Simulation summary

[SCAN0] HgZn5S4Te2 [R3], +1.5% shear strain between [11-20] and [0001]: calculated minimum direct band gap = 2.320 eV
[HSE06] CsAuAlF6 [C2, No. 5]: calculated Eg = 0.00 eV
[HSE06] MgCd2Se2Te [Imm2, No. 44]: calculated Eg = 1.91 eV
[HSE06] TiCuAl3 [I4mm] (remark: without LO-TO splitting): ω_max(Γ) = 320 cm⁻¹
[PBEsol] RhIr2 [I4/mmm, No. 139], with the lattice vectors of RhCu2: electronic DOS in a window of about ±0.2 eV centered on the Fermi energy = 0.830 states/eV per atom, average electron speed at the Fermi level = 7.181 10⁵ m/s, intraband plasma frequency ωp (isotropic average) = 10.79 eV, intraband plasma energy for polarisation parallel to the basal plane = 11.17 eV, Drude plasma frequency for light polarized along c = 9.987 eV, direction-averaged ρλ = 3.661 10⁻¹⁶ Ω m²
[HSE03+SOC] Pb4ZnS3Se2 [R3m, No. 160]: electron effective mass = 0.33 m_0
[PBEsol] TaPt [P4/mmm] (remark: without LO-TO splitting): ω_max(Γ) = 162 cm⁻¹
[r²SCAN+rVV10] AlSiTe3 [C2/m, No. 12], (001) biaxial strain, ε = +0.5%: volume per atom = 29.5 Å³/atom